Calculated properties

| crystal | space group | case | method | remark | result |
|---|---|---|---|---|---|
| one Mo adatom on graphene stretched biaxially by 3% | - | - | r2SCAN+rVV10 | functionals disagree on its spin | nearest-neighbour distance to C at the preferred adsorption site 2.44 Å; adatom height at the lowest-energy site, relative to the outermost atom of the clean surface 2.37 Å; Bader charge at the preferred adsorption site 0.42 e; Hirshfeld spin moment (absolute value) of the adsorbed atom at its global-minimum adsorption site 5.06 μB |
| TS for the homogeneous vapor-phase exchange of ligands that converts RhCl3 and SiH2Cl2 into RhHCl2 and SiHCl3 | - | on the S = 1 surface | ωB97X-D3(BJ) | - | magnitude of ν_imag 81 cm⁻¹; r(Rh–Si) for the extra bond linking the two reactants 2.63 Å; Mayer bond order (MBO) of the additional Rh–Si bond linking the reactants 0.38; Hirshfeld fragment charge (first reactant) -0.08 e; net spin population on the first reactant fragment 2.02 |
| the reaction cyclo[C(CH2CH3)CH2CH2CHCH]* → EtCpH* + H* on Al-terminated Ni2Al3(10-11) | - | EtCpH: 1-ethylcyclopentadiene | rev-vdW-DF2 | - | C-H separation at the saddle point for the dissociating bond 1.94 Å; imaginary frequency of the transition state (magnitude, rigid slab) 291 cm⁻¹; Bader charge on the adsorbate in the transition state (net) -2.10 e; ZPE difference between transition state and initial state -0.15 eV |
| fivefold site of ScF3(100) | - | reaction Sc(SCH3)2* + F* + CH3SH(g) → Sc(SCH3)3* + HF(g) at a top Sc atom (originally bonded to 5 F), surface unit cell of 1.62 nm² | RPBE//r2SCAN+rVV10 | not checked against measurements; a state may be metastable; includes a rearrangement of the surface | ligand-uptake reaction energy 1.54 eV |
| alpha-Al2O3 | - | La–H defect pair (La_Al–H_i), charge 0, spin 1/2, about C1 symmetry, nucleus: H with 2 Al at 1.90 to 2.02 Å, 6 O at 1.97 to 2.15 Å and 1 La at 2.82 Å, part of the defect and with the most spin | HSE06 | this charge is never the stable one | A_iso(¹H) 1404 MHz; T(¹H) (A∥ = A_iso + 2T) 7.20 MHz; ∫(ρ↑ − ρ↓) dV over the atom's Voronoi cell 0.658 electrons; PAW-sphere s spin population of the atom 0.365 electrons; p-projected spin magnetization within the atom's PAW sphere 0.001 electrons |
| (10-14) facet of CoCl2 | - | ligand transfer Cl* + H(Me2amd) → Me2amd* + HCl (Me2amd = N,N'-dimethylacetamidinate), which hands Me2amd to a top Co atom (originally bonded to 5 Cl), surface unit cell of 1.49 nm² | rev-vdW-DF2//r2SCAN+rVV10 | r2SCAN+rVV10 missed its lab check on barriers; a lower path may exist; its electronic state is in doubt; the saddle may be that of another motion | ΔE‡ relative to the adsorbed state 1.59 eV; apparent activation barrier relative to the separated reactants 0.16 eV; reverse activation energy from the adsorbed products 0.01 eV |
| reaction AlH(Me-amd)* → Al(Me-amd)* + H* on Cu(111) | - | Me-amd: N,N'-dimethylacetamidinate | rev-vdW-DF2 | this method missed its lab check | forward activation barrier from the adsorbed reactant 0.11 eV |
| dimerized Si(100)-(2×1) with one terminal Si-I bond per dimer atom | - | etch step (*Si)2(*SiI)SiI + H2O(g) + H2O(g) → (*Si)2(*SiI)Si(OH) + HI(g) + H2O(g) (H2O replacing I, with a second H2O as the proton's relay), 1.18 nm² supercell | r2SCAN+rVV10 | includes the strain of a crowded layer | ZPE correction to the activation energy from the adsorbed state -0.02 eV; zero-point vibrational energy (ZPVE) contribution to the transition state energy relative to isolated reactants 0.10 eV; E_coads(with ZPE) − E_coads(without ZPE) for both molecules before reaction 0.12 eV; ΔZPE of reaction (isolated reactants to isolated products) -0.08 eV |
| gas-phase ligand exchange between NbI5 and TiCl4 to form NbClI4 and TiCl3I | - | - | PBE0-D3(BJ)//ωB97X-D3(BJ) | not checked against measurements | relative enthalpy ΔH of the singlet TS in step 2 of 2 at 298 K (separated reactants as zero) -11.9 kJ/mol |
| monoclinic HfO2 | - | Ti–Zr defect pair (Ti_Hf–Zr_Hf), charge +1, spin 1/2, about C1 symmetry, nucleus: Ti with 7 O at 1.88 to 2.24 Å, part of the defect, 2.06 Å from the atom with the most spin | PBEsol on HSE06 geometries | transition-metal guests' couplings missed their lab check; much of the isotropic part may be the PAW potential's error; the orbital term is left out, and may be large | A_iso(⁴⁷Ti) 2.02 MHz |
| monoclinic ZrO2 | P21/c | Hf on Zr's site next to Ti on Zr's site, charge -2, spin 1, about C1 symmetry, nucleus: Ti with 7 O at 2.15 to 2.34 Å, part of the defect and with the most spin | DD-PBE0 on HSE06 geometries | - | ∫(ρ↑ − ρ↓) dV over the atom's Voronoi cell 1.555 electrons |
| (111) facet of MgO, hydroxylated to 13.1 bridging OH per nm² | - | Cl atom (bonded to Mo; one of 2 alike) of intact adsorbed MoO2Cl2, surface coverage 1.09 nm⁻² | HSE06 ΔSCF on r2SCAN+rVV10 geometries | not checked against measurements; a bond of the surface opens; less sure, as electrons probably drifted into a level that the hole pulls down | Cl 2p3/2 XPS chemical shift referenced to the Cl atom bonded to Mo in the free MoO2Cl2 molecule -4.80 eV |
| Ir(111), with a quarter layer of O in fcc hollows (2×2) | - | O atom (in C3CoNO4; bonded to C; O-C 1.17 Å) of reacted Co(CO)3(NO) (split into C2CoNO3 (on Ir) and CO (on Ir and O)), coverage 0.98 per nm² | RPBE ΔSCF on r2SCAN+rVV10 geometries | its lab check passed, but had no case like this; other products may be lower | O 1s BE (vs. E_F, one-point calibration to experiment) 531.01 eV |
| an extra S atom in amorphous Ti42Si8N50 | - | mean over cells, without zero-point energy | PBEsol on rescaled r2SCAN geometries | not checked against measurements; the glass itself settled at a site, which makes this unsure; a most stable site has a host atom moved to another place, and a lower one may have been missed; a cell of the glass isn't fully settled; the settled glass's own saddles weren't calculated, which makes the barrier unsure; a site's energy may be too low, if the glass itself settled; for H in metallic glasses such barriers are mostly above the measured ones; a learned potential made the glass | activation energy for diffusion 3.73 eV |
| amorphous Ga-Zn oxide (Ga:Zn = 2:1) | - | Zn atom (bonded to 4 O; 2.82 Å from the defect) at interstitial H (charge -1; as a hydroxyl; nearest metals Ga at 2.4 Å, Zn at 2.5 Å, Ga at 2.7 Å, Zn at 2.8 Å and Ga at 2.9 Å) | r²SCAN | not checked against measurements; a learned potential made the glass; metals trap two of the electrons; includes a lasting rearrangement of the glass; without the cell's charged background, about 0.2 eV higher per unit of positive charge; with the core hole its sign may differ | initial-state Zn 1s binding energy relative to the average for zinc in the defect-free film 0.19 eV; defect-induced initial-state shift in the Zn 1s binding energy of the same atom 0.34 eV |
| γ-InSe (R3m) doped with Br on 2% of the Se sites (3.4×10²⁰ cm⁻³) | - | layered bulk crystal, neutral dopants repeated periodically, site touching 3 In in the upper half of its layer along z, lattice constants of the undoped crystal (r2SCAN+rVV10), site symmetry 3m, SOC excluded | TASK on r2SCAN+rVV10 geometries | the same calculation in HSE06 missed its lab check; another form is close in energy, and other methods may prefer it | calculated doping-induced change in the separation of the host-like conduction and valence band edges -0.022 eV |